gaseous Rh(CO)(PMe3) (name: carbonyl(trimethylphosphine)rhodium) was studied in PBE0-D3(BJ)//ωB97X-D3(BJ) (remark: not checked against measurements), where its ionization energy without geometry relaxation equals 6.65 eV, its first adiabatic ionization energy equals 6.04 eV, its E(neutral) − E(anion) with both at the neutral equilibrium geometry equals 0.65 eV, its adiabatic electron affinity equals 1.03 eV and its anion vertical electron detachment energy (VEDE) equals 1.52 eV. epsilon-Cu3Sn (Pmmn) (axes labelled so that a is shorter than b) was studied in PBEsol + Boltzmann transport (remark: the same calculation in r2SCAN missed its lab check), where its a-axis phonon-limited resistivity at 373 K equals 6.67 micro-ohm cm, its ρph along the b axis at 373 K equals 7.58 micro-ohm cm, its electrical resistivity due to phonon scattering at 373 K, current along c equals 8.44 micro-ohm cm and its directionally averaged electron-phonon resistivity at 373 K equals 7.49 micro-ohm cm. An O atom (neighbours Zn at 1.92 Å (which has 4 O), Zn at 1.96 Å (4 O), In at 2.27 Å (5 O), In at 2.27 Å (6 O); 2.49 Å from the defect) at an O vacancy (charge +2; the missing O was bonded to 2 In and 1 Zn; nearest metals In at 2.2 Å, Zn at 2.5 Å, Ga at 2.9 Å, In at 3.4 Å and Zn at 3.5 Å) in a-InGaZnO4 (cooling rate 3 K/ps) was studied in LAK on r2SCAN geometries (remark: such values missed their lab check; a learned potential made the glass; the sign means little, as η is near 1), where its NQCC C_Q for ¹⁷O equals -3.79 MHz and its EFG asymmetry parameter η equals 0.96. Within ωB97M-V//ωB97X-D3(BJ), the gas-phase reaction CoCp(CO) + HOSiH2OSiH2OH → CoH(OSiH2OSiH2OH)Cp(CO) (second reactant: a molecular model of a pair of neighbouring silanols; surface modeled: silica) (remark: not checked against measurements; a proton relay through the neighboring OH wasn't searched, and can be far lower) is found to have a ΔH‡ (298 K, singlet path, vs. separated reactants) of 80.4 kJ mol⁻¹.